Simulation summary

Ni₃RuPt₁₂ (space group P4/mmm, No. 123) by r2SCAN -> heat of formation -0.06 eV per atom
Sc4O3N (space group Pm-3m) by r2SCAN -> heat of formation -2.94 eV per atom
Sr₂DyPuO₆ (space group P2₁/c, No. 14) by r2SCAN+U -> heat of formation -3.42 eV per atom
Bi₆HgO₄(AsO₄)₄ (space group P1̄, No. 2) by r2SCAN -> heat of formation -1.36 eV per atom
Cr4Mn2Ga3N3 (space group C2/c) by r2SCAN -> heat of formation -0.48 eV per atom
Ca₂Ni₃IrGe₄ (space group P4̄m2, No. 115) by r2SCAN -> heat of formation -0.59 eV per atom
Ta₅MoMn₄ (space group P4/mmm, No. 123) by r2SCAN -> heat of formation -0.11 eV per atom
Pt₂Ga₂O₇ (space group Fd3̄m, No. 227) by r2SCAN -> heat of formation -1.18 eV per atom
RbBiHgF6 (space group P312) by r2SCAN -> heat of formation -2.31 eV per atom
Cu₂HfTeSe₂ (space group C2/m, No. 12) by r2SCAN -> heat of formation -0.73 eV per atom
Ti₄Co (space group I4/m, No. 87) by r2SCAN -> heat of formation -0.12 eV per atom
Ba₈PdZn₂ (space group C2/m, No. 12) by r2SCAN+rVV10 -> heat of formation -0.13 eV per atom
Nb₂Se₃S (space group P3m1, No. 156) by r2SCAN+rVV10 -> heat of formation -1.06 eV per atom
double perovskite Sr₂SmBiO₆ by r2SCAN -> heat of formation -2.62 eV per atom
CaAu2GeS4 (space group I222) by r2SCAN+rVV10 -> heat of formation -0.74 eV per atom
CaZn₂GaAl (space group I4̄m2, No. 119) by r2SCAN -> heat of formation -0.36 eV per atom
LaNi2GaSb (space group P4/nmm) by r2SCAN -> heat of formation -0.71 eV per atom
Li₂ScTiS₄ (space group P2/m, No. 10) by r2SCAN -> heat of formation -1.80 eV per atom
YTa₄C₄ (space group I4/m, No. 87) by r2SCAN -> heat of formation -0.68 eV per atom
La5As4Te (space group C2/m) by r2SCAN+rVV10 -> heat of formation -1.88 eV per atom
Ba₃Sn₄ (space group P4₂/mnm, No. 136) by r2SCAN -> heat of formation -0.77 eV per atom
Y₂Cu₂Al (space group P4/mbm, No. 127) by r2SCAN -> heat of formation -0.35 eV per atom
Mg2NiRhP2 (space group Ibam) by r2SCAN -> heat of formation -0.66 eV per atom
CsNaThCl₆ (space group P3̄1c, No. 163) by r2SCAN+rVV10 -> heat of formation -2.42 eV per atom
La3Pt4In4 (space group Immm) by r2SCAN -> heat of formation -1.03 eV per atom
K₄Ac₃CdO₈ (space group C2/m, No. 12) by r2SCAN -> heat of formation -2.31 eV per atom
MnAuZn4 (space group P6/mmm) by r2SCAN -> heat of formation -0.13 eV per atom
Mg₄IrPtSi₂ (space group P6̄m2, No. 187) by r2SCAN -> heat of formation -0.67 eV per atom
MnTeO₄ (space group P2/c, No. 13) by r2SCAN+U -> heat of formation -1.51 eV per atom
KRh4S8 (space group C2/m) by r2SCAN -> heat of formation -0.70 eV per atom
TiSb₂ (space group C2/m, No. 12) by r2SCAN -> heat of formation -0.35 eV per atom
La2ScAl3 (space group R-3m) by r2SCAN -> heat of formation -0.46 eV per atom